With PBE, we obtain for ω-titanium (shear strain of +0.75% between the [11-20] and [0001] directions) a calculated band gap Eg of 0.0 eV. Experimentally, unstrained Ti (P63/mmc) has a band gap of 0 eV (a metal, no gap).
Calculations on hexagonal LaCl3 (P63/m) (-1.5% biaxial strain in the (0001) plane) with PBEsol yield an E(ε) − E(0) of 1.961 meV atom⁻¹ and a ⟨σ∥⟩ (tension positive) of -0.712 GPa.